| formula | symmetry | system | method | remark | result |
|---|---|---|---|---|---|
| BiSb3Se2Te3S | Cm, #8 | applied [010]–[100] shear of +2.4% | PBE+D3(BJ) | - | E(ε) − E(0) 1.347 meV atom⁻¹; shear stress τ 0.614 GPa |
| W2S3Se | P-3m1, #164 | (0001) plane strained biaxially by +2.4% | PBE+D3(BJ) | - | E(ε) − E(0) 17.51 meV atom⁻¹; mean in-plane stress σ_∥ (positive = tensile) 6.233 GPa |
| Zr4CoAu | I422 | +2.4% shear strain between [100] and [001] | EAM (force field) | - | E(ε) − E(0) 1.232 meV atom⁻¹; shear stress τ 0.807 GPa |
| tetragonal BaTiO3 | P4mm, #99 | +3% equibiaxial strain in (110), other strain components zero | rigid-ion Morse (force field) | doubtful | E(ε) − E(0) 26.44 meV atom⁻¹; mean in-plane stress σ_∥ (positive = tensile) 10.23 GPa |
| MgZn3O4 | Cm, #8 | +2.4% equibiaxial strain in (100), other strain components zero | DFT-PBE | doubtful: it includes the strain energy of another functional's geometry | E(ε) − E(0) -9.765 meV atom⁻¹ |
| alpha-W2C | P-3m1, #164 | (0001) plane strained biaxially by -1.6% | MACE-MPA-0 (machine-learned potential) | - | E(ε) − E(0) 8.168 meV atom⁻¹; mean in-plane stress σ_∥ (positive = tensile) -6.498 GPa |
| TlBr | - | 2D sheet, ε_biax = +0.8% in plane | DFT (LDA) | - | E(ε) − E(0) 0.600 meV atom⁻¹; mean normal membrane stress (tension positive) 0.236 N/m |
| GaAl3B2As6 | Cm, #8 | (001) plane strained biaxially by -0.5% | PET-OMat-S (machine-learned potential) | - | E(ε) − E(0) 0.465 meV atom⁻¹; mean in-plane stress σ_∥ (positive = tensile) -0.771 GPa |
| δ-AuSn | P63/mmc | +3% biaxial strain in the (10-10) plane | DFT-PBEsol | doubtful | E(ε) − E(0) 9.228 meV atom⁻¹ |
| YSc2InN4 | I-4m2, #119 | +2.25% equibiaxial strain in (001), other strain components zero | DFT-PBEsol | doubtful | E(ε) − E(0) 15.64 meV atom⁻¹ |
| NbW3C4 | Imm2, #44 | (100) plane strained biaxially by -1.5% | MACE-MPA-0 (machine-learned potential) | - | E(ε) − E(0) 12.65 meV atom⁻¹; mean in-plane stress σ_∥ (positive = tensile) -12.91 GPa |
| Sc2Ge2O7 | Fd-3m | -1.6% biaxial strain in the (111) plane | DFT-PBEsol | - | E(ε) − E(0) 7.215 meV atom⁻¹; mean in-plane stress σ_∥ (positive = tensile) -7.071 GPa |
| Fe3Co3Ni4 | P4mm, #99 | -2% [001] uniaxial strain | SevenNet-0 (machine-learned potential) | - | E(ε) − E(0) 1.466 meV atom⁻¹; uniaxial stress (+ tensile, − compressive) -2.041 GPa |
| GaAlNP | P3m1, #156 | uniaxial ε_[0001] = +3%, ε_⊥ = 0 | DFT-PBEsol | - | E(ε) − E(0) 10.23 meV atom⁻¹; uniaxial stress (+ tensile, − compressive) 7.201 GPa |
| Al2PAs | Cm, #8 | +0.5% [100] uniaxial strain | GFN1-xTB (tight binding) | - | E(ε) − E(0) 0.175 meV atom⁻¹; uniaxial stress (+ tensile, − compressive) 0.531 GPa |
| Fe7Co | C2/m, #12 | +1.5% [001] uniaxial strain | EAM (force field) | - | E(ε) − E(0) 2.250 meV atom⁻¹; uniaxial stress (+ tensile, − compressive) 4.013 GPa |